First-principles data

Task: estimate the r2SCAN meta-GGA result for the (2 0 1) facet of orthorhombic calcium metatantalate.
Answer: ionization energy 6.3 eV

Task: estimate the r2SCAN meta-GGA result for the (-1 1 1) facet of Gd3AlO6 (P-1, No. 2).
Answer: ionization energy 5.2 eV

Task: estimate the r²SCAN+rVV10 result for the (0 0 1) facet of TlYP2Se6 (P21, No. 4).
Answer: ionization energy 5.1 eV

Task: estimate the r2SCAN meta-GGA result for the (1 0 0) facet of Ba3In3N5 (C2/c, No. 15).
Answer: ionization energy 2.3 eV

Task: estimate the r2SCAN meta-GGA result for the (102) surface of Zn4O3S (I-42m).
Answer: ionization energy 6.2 eV

Task: estimate the r²SCAN+U result for the (1 1 0) facet of chalcopyrite BeGeN2.
Answer: ionization energy 6.2 eV

Q: What does r2SCAN meta-GGA give for the (0001) facet of In6WO12 (R-3, No. 148)?
A: The ionization energy is 7.1 eV.

Q: What does r²SCAN+rVV10 give for the (0 0 1) facet of BiCuTe2 (Pnma, No. 62)?
A: The ionization energy is 5.0 eV.

Q: What does r²SCAN+rVV10 give for the (1 1 0) facet of Ta2Pd3Se8 (Pbam, No. 55)?
A: The ionization energy is 5.4 eV.

Q: What does r2SCAN meta-GGA give for the (1 0 0) facet of AlPO4 (aluminum phosphate) (I-4, No. 82)?
A: The ionization energy is 8.8 eV.

Task: estimate the r²SCAN+rVV10 result for the (1 0 0) facet of CdSiN2 (Pna21, No. 33).
Answer: ionization energy 5.3 eV

Task: estimate the r2SCAN meta-GGA result for the (11-1) surface of GaRuO4 (P21/c).
Answer: ionization energy 7.0 eV